Simulation summary

HSE06@PBE gives a (100)-oriented surface of stishovite (SiO2) (No. 136) (14.7 Å thick film) a valence band maximum below the vacuum level of 9.94 eV. As measured, SiO2 (amorphous) has an ionisation energy of 9.4 eV.

PBE gives a 2D sheet of Sc2Sb2Se3STe2 (remark: doubtful) a valence band maximum below the vacuum level of 6.01 eV.

LDA gives Cs2Pd2PtSe4 (No. 69) a heat of formation of -0.74 eV per atom.

PBEsol gives a neutral vacant silicon site (site 3 of 7) in Si7C (No. 8) (supercell of 32 atoms) (remark: doubtful: the result may have an error that comes from the set-up or the analysis) an average displacement of first-nearest-neighbor atoms away from the defect site of 0.539 Å.

PBE+D3(BJ) predicts that InGa3Se3S (No. 156) has an elastic constant C13 of 10.31 GPa, an elastic constant C33 of 37.95 GPa and an elastic constant C44 of 9.50 GPa.

PBEsol gives HfTiGeSi3 (C2) an average volume per atom of 15.2 Å^3/atom.

PBE gives Ta4Si3C (No. 221) a calculated VBM–CBM gap of 0.00 eV.

r²SCAN predicts that a (11-20)-oriented ilmenite-type CdSnO3 surface (8.2 Å thick film) has an average nearest-neighbor distance of 2.059 Å, a slab thickness between the outermost nuclei of 7.341 Å and a minimum distance between any two atoms of 1.983 Å.

PBE gives a (001)-oriented WPdSi surface (No. 62) (11.2 Å thick film) a density of states N(E) averaged over approximately E_F ± 0.2 eV of 0.544 states/eV per atom.

PBE gives the (11-20) surface of ScTlS2 (P63/mmc) (9.5 Å film) a valence band maximum below the vacuum level of 4.27 eV.

r²SCAN+D3(BJ) gives a 2D sheet of MnBi2Te4 (No. 166) (1L) an EA of 3.96 eV.

HSEsol predicts that a (11-20)-oriented Al2CS surface (No. 160) (5.1 Å thick film) (remark: doubtful: the step to a band edge, which was taken from another method's bands, may not hold here) has a calculated VBM–CBM gap of 0.75 eV.

PBEsol predicts that Au2CuSn3 (No. 164) has an average volume per atom of 21.1 Å^3/atom.

WC predicts that a 2D sheet of ordered SnS1.5Se0.5 has an EA of 5.25 eV.

optB88-vdW predicts that HfZrTi6N8 (P2/m) has an average volume per atom of 10.2 Å^3/atom.

MACE-MPA-0 (machine-learned potential) predicts that HfNb2CN2 (No. 164) has a modulus of rigidity (Hill average) of 122.0 GPa, a polycrystalline Young's modulus (Hill) of 317.8 GPa, an elastic constant C11 of 420.8 GPa, an elastic constant C12 of 185.7 GPa, an elastic constant C13 of 202.6 GPa and an elastic constant C33 of 386.8 GPa.

PBE predicts that Zr2OsCu (No. 123) has a heat of formation of -0.34 eV per atom.

PBEsol gives CsCl-type MgAu a density of states N(E) averaged over approximately E_F ± 0.2 eV of 0.282 states/eV per atom and a Fermi-surface average of v_F of 13.43 10⁵ m/s.

PBEsol predicts that Cs2LiGaHF5 (No. 8) has a transverse elastic wave velocity in the polycrystal of 1.532 km s⁻¹ and a θ_D from elastic constants of 199.4 K.

PW91 gives a neutral silicon-on-germanium antisite in ordered Mg2Si0.25Ge0.75 (No. 221) (24-atom simulation cell, with respect to the elemental phases) (remark: doubtful: it includes the strain energy of another functional's geometry) an E_form of 0.36 eV.

PBE+D3(BJ) predicts that a neutral carbon-on-germanium antisite in Si2CGe (No. 160) (supercell of 28 atoms) has a density of states N(E) averaged over approximately E_F ± 0.4 eV of 0.155 states/eV per atom.

vdW-DF-cx gives Sc2Al3InN6 (Cm) an electron band mass of 0.55 m_e.

BLYP predicts that a neutral interstitial carbon atom in LaPt2Si2 (No. 139) (25-atom simulation cell, with respect to the elemental phases) (remark: doubtful: it includes the strain energy of another functional's geometry) has an E_form of 1.07 eV.

SevenNet-0+D3(BJ) (machine-learned potential) gives a 2D sheet of CdI2-type HfS2 (1L) an energy of cleavage of 0.42 J m-2.

vdW-DF2 predicts that ordered Ta0.4Nb0.6N (No. 187) has a density of states N(E) averaged over approximately E_F ± 0.4 eV of 0.100 states/eV per atom.

PBEsol gives substitutional platinum on the cobalt site (site 3 of 3) in Co3NiB2 (No. 65) (x_Pt = 16.7%) a lattice parameter along the a axis of 4.240 Å, a lattice parameter b of 7.035 Å, a unit-cell parameter c of 7.159 Å, an average of the 15 shortest interatomic distances from the doping site of 2.523 Å and a relative change in mean atomic volume of 5.872 %.

LDA gives a neutral vacant chromium site in CrSi (No. 198) (supercell of 32 atoms) a density of states N(E) averaged over approximately E_F ± 0.4 eV of 0.903 states/eV per atom.

PET-OMat-S (machine-learned potential) predicts that GaAlNAs (No. 156) has a heat of formation of -0.35 eV per atom.

PBE gives a (110)-oriented GeNiSi surface (No. 216) (3.9 Å thick film) a work function Φ of 4.31 eV.

LDA predicts that a 2D sheet of BN (No. 42) (3L) has an energy of cleavage of 0.32 J m-2.

PBE gives substitutional phosphorus on the carbon site (next to 3 Hf and 3 W) in Hf2W2C3 (No. 166) (1/12 substitution) a density of states N(E) averaged over approximately E_F ± 0.4 eV of 0.483 states/eV per atom.

PBE predicts that a neutral interstitial oxygen atom in alpha-Si3N4 (nitrogen-rich, 28 atoms/cell) has an E_form of 1.52 eV.